Calculated properties

LiMgPdSn-type ZrVCrAl by r2SCAN+rVV10 → density 5.54 g/cm³, energy above competing phases -35 meV/atom, cohesive energy 4.92 eV/atom
NaTe (Im3̄m) by PBE → density 2.19 g/cm³, energy above competing phases 213 meV/atom, cohesive energy 2.26 eV/atom